{"formula": "orthorhombic Nb1 Sn1 Ti2", "sg": "Cmcm, #63", "xc": "DFT (r2SCAN)", "volume [Å³/atom]": 18.0}
{"formula": "orthorhombic Ag7 Cu3", "sg": "Amm2, #38", "case": "(010) face, 6.0 Å thick layer", "xc": "hybrid DFT (HSE06)", "remark": "doubtful: it includes the strain energy of another functional's geometry", "surface energy [J/m2]": 0.94}
{"formula": "MoSi2-type Ti2Pd", "case": "aluminum on the titanium site (Al_Ti), 1 out of 18", "xc": "DFT (r2SCAN)", "substitution energy [eV]": -0.44}
{"formula": "TiTaZnC", "case": "(11-20) film, about 9 Å thick (on the ordered crystal's own axes), with Hf for the outermost Ti", "xc": "hybrid DFT (HSE06)", "computed band gap [eV]": 0.00}
{"formula": "Na2MgAlF7 weberite", "case": "chlorine on the fluorine site (Cl_F) (next to 1 Al), 1 out of 28", "xc": "DFT (r2SCAN)", "substitution energy [eV]": 2.62}
{"formula": "monoclinic Ca2 In1 Pd1 Pt1", "sg": "C2, #5", "xc": "DFT (PBEsol)", "bulk modulus [GPa]": 71}
{"formula": "Fe1 Ir2 Rh1", "case": "thin film exposing the (100) face, ~8 Å slab cut parallel to {110} of the tetragonal parent structure, with Cr occupying the outermost Fe sites", "xc": "DFT (PBEsol)", "net magnetic moment [μB/atom]": 0.54}
{"formula": "rhombohedral Ru3 Sb2 Ti2", "sg": "R3m, #160", "case": "neutral antisite titanium on the ruthenium sublattice (Ti_Ru) (site 2 of 3), periodic cell with 28 atoms", "xc": "hybrid DFT (HSE06)", "remark": "doubtful: the moment doesn't fit the electron count, so bands are partly filled on this k-mesh", "computed gap between filled and empty levels [eV]": 0.000, "net spin moment of the cell [μB]": 3.5, "largest spin moment on one atom [μB]": 1.229}
{"formula": "monoclinic Co2 Lu4 Mg3", "sg": "P2/m, #10", "xc": "hybrid DFT (HSE06)", "volume [Å³/atom]": 22.7}
{"formula": "tetragonal As1 Ni5 Zr1", "sg": "P4/mmm, #123", "case": "neutral arsenic vacancy defect (Vac_As), periodic cell with 28 atoms", "xc": "optB86b-vdW", "density of states within about 0.4 eV of the Fermi level [states/eV per atom]": 0.375}
{"formula": "tetragonal Au2 Nb2 V1", "sg": "I4/mmm, #139", "case": "titanium on the vanadium site (Ti_V), 1 out of 5", "xc": "DFT-LDA", "remark": "doubtful: it includes the strain energy of another functional's geometry", "substitution energy [eV]": -0.16}
{"formula": "orthorhombic N1 Nb3", "sg": "Pnma, #62", "case": "hafnium on the niobium site (Hf_Nb) (14-fold site), 1 out of 24", "xc": "DFT (r2SCAN)", "density of states within about 0.4 eV of the Fermi level [states/eV per atom]": 0.498}
{"formula": "Sc5SiSe3S", "sg": "Cm", "xc": "hybrid DFT (HSE06)", "density of states within about 0.4 eV of the Fermi level [states/eV per atom]": 0.365, "energy of mixing from Sc5SiSe4 and Sc5SiS4 in the I4/m structure [meV/atom]": 6.928}
{"formula": "tetragonal As1 Ga4 Sb3", "sg": "I-42m, #121", "case": "selenium on the arsenic site (Se_As), 1 out of 4", "xc": "hybrid DFT (HSE06)", "computed widest gap near the Fermi level [eV]": 0.561, "computed gap between filled and empty levels [eV]": 0.000, "experiment": "undoped GaAs0.25Sb0.75 (alloy, F-43m): band gap 0.68 eV (polycrystal, 300 K, optical)"}
{"formula": "tetragonal Ni3 Pd1", "sg": "P4/mmm, #123", "case": "(110) face, 5.5 Å thick layer", "xc": "DFT (PBEsol)", "net magnetic moment [μB/atom]": 0.64}
{"formula": "orthorhombic Pd1 Sr4 Zn3", "sg": "Pmm2, #25", "case": "neutral strontium vacancy defect (Vac_Sr) (next to 4 Pd, 6 Sr and 3 Zn), 32-atom cell, chemical potentials of the pure elements", "xc": "r2SCAN+SOC", "remark": "doubtful: it includes the strain energy of another functional's geometry", "formation energy [eV]": 1.77}
{"formula": "monoclinic Ir1 O5 Ti2", "sg": "C2/m, #12", "xc": "DFT (r2SCAN)", "density of states within about 0.4 eV of the Fermi level [states/eV per atom]": 0.275, "spin polarisation near the Fermi level [%]": 93.14, "largest spin moment on one atom [μB]": 0.428}
{"formula": "monoclinic Co3 Ge3 Pd1 Si1", "sg": "Cm, #8", "case": "platinum on the palladium site (Pt_Pd), 1 out of 4", "xc": "hybrid DFT (HSE06)", "substitution energy [eV]": -0.14}
{"formula": "cubic Ge6 Ir7 Sc4", "sg": "Im-3m, #229", "case": "silver on the iridium site (Ag_Ir) (6-fold site), 14.3% Ag substitution", "xc": "DFT (r2SCAN)", "density of states within about 0.4 eV of the Fermi level [states/eV per atom]": 0.393}
{"formula": "V3Mo", "sg": "Cmcm", "case": "(001) surface, 8.6 Å film", "xc": "hybrid DFT (HSE06)", "density of states within about 0.2 eV of the Fermi level [states/eV per atom]": 0.816}
{"formula": "tetragonal Ge1 Zr2", "sg": "P4/nmm, #129", "xc": "DFT (PBEsol)", "volume [Å³/atom]": 19.5}
{"formula": "trigonal Ir2 O9 Sr4", "sg": "P-3m1, #164", "xc": "hybrid DFT (HSE06)", "computed band gap [eV]": 0.00}
{"formula": "monoclinic Ca3 S4 Sb2 Te2", "sg": "C2/m, #12", "case": "neutral hydrogen interstitial defect (H_i), 33-atom cell, chemical potentials of the pure elements", "xc": "DFT-LDA", "remark": "doubtful: it includes the strain energy of another functional's geometry", "formation energy [eV]": 1.33}
{"formula": "tetragonal Ag1 Ti4 Zn1", "sg": "P4/mmm, #123", "xc": "DFT (PBEsol)", "density of states within about 0.4 eV of the Fermi level [states/eV per atom]": 0.832, "shear modulus (Hill average) [GPa]": 53.51, "Young's modulus (Hill average) [GPa]": 140.4, "elastic constant C11 [GPa]": 198.2, "elastic constant C12 [GPa]": 57.56, "elastic constant C13 [GPa]": 115.7}
{"formula": "Sc6Ru5Co", "sg": "Immm", "xc": "DFT (r2SCAN)", "density of states within about 0.4 eV of the Fermi level [states/eV per atom]": 0.800}
{"formula": "y-Y2Si2O7", "case": "titanium on the yttrium site (Ti_Y), 1 out of 8", "xc": "hybrid DFT (HSE06)", "substitution energy [eV]": 2.91}
{"formula": "Bi3SbSe3Te3", "sg": "Cm", "case": "neutral Sb-on-Bi antisite (site 1 of 3), 30-atom cell, from the pure elements", "xc": "DFT-LDA", "remark": "doubtful: it includes the strain energy of another functional's geometry", "formation energy [eV]": 0.25}
{"formula": "Ba5Zn4Cd2", "sg": "Amm2", "xc": "PET-OMat-S (machine-learned potential)", "shear modulus (Hill average) [GPa]": 7.18, "Young's modulus (Hill average) [GPa]": 19.05, "highest zone-centre vibration of the computed cell [cm⁻¹]": 147.9, "energy of mixing from Ba5Zn6 and Ba5Cd6 in the P-6m2 structure [meV/atom]": -6.472, "Poisson's ratio (Hill average)": 0.327, "longitudinal speed of sound in a polycrystal [km/s]": 2.313}
{"formula": "monoclinic InVO4", "sg": "C2/m, #12", "case": "niobium on the indium site (Nb_In) (site 1 of 2), 25% Nb substitution", "xc": "WC", "net spin moment of the cell [μB]": 2, "largest spin moment on one atom [μB]": 0.770}
{"formula": "orthorhombic Ge1 Zr1", "sg": "Pnma, #62", "case": "aluminum on the germanium site (Al_Ge), 1 out of 16", "xc": "DFT (PBEsol)", "substitution energy [eV]": 0.55}
{"formula": "trigonal Co2 Fe1 Ni1", "sg": "P3m1, #156", "xc": "MACE-MPA-0 (machine-learned potential)", "bulk modulus [GPa]": 176}
{"formula": "WMoSTe3", "sg": "P3m1", "case": "Br substituting for S (next to 3 Mo), 1 in 6", "xc": "hybrid DFT (HSE06)", "computed widest gap near the Fermi level [eV]": 0.511, "computed gap between filled and empty levels [eV]": 0.000}